{"formula": "vacuum-separated HfO2 (001) slab containing 6 cation planes and constructed from the nonpolar orthorhombic structure (space group Pbcn)", "case": "indexing cell 4.9 Å × 5.7 Å × 5.2 Å, H2O uptake of 1 per 28 Å² per side", "xc": "HSE06 on r2SCAN+rVV10 geometries", "remark": "not checked against measurements; sensitive to the arrangement of H", "unsigned vacuum potential jump ΔV_vac between opposite faces [eV]": 0.01, "shift in bulk-based ionization potential from the bare-slab value (averaged over both surfaces) [eV]": -0.89}
{"formula": "unsupported 6-cation-layer Hf0.5Zr0.5O2 (110) slab cleaved from the tetragonal P42/nmc phase", "case": "Miller indices referred to a 3.6 × 3.6 × 5.2 Å cell, alternating Hf and Zr planes, 1 NH3 adsorbed per 26 Å² cell on each surface", "xc": "LDA on r2SCAN+rVV10 geometries", "remark": "not checked against measurements; it may have no barrier to the lower form; sensitive to the arrangement of H; only metastable", "unsigned vacuum potential jump ΔV_vac between opposite faces [eV]": 0.00}
{"formula": "isolated slab with 8 metal-atom layers built from bulk P21/c ZrO2 in the (110) orientation", "case": "HF coverage of 1 per 39 Å² on each side", "xc": "LDA on r2SCAN+rVV10 geometries", "remark": "not checked against measurements; sensitive to the arrangement of H", "unsigned vacuum potential jump ΔV_vac between opposite faces [eV]": 0.00}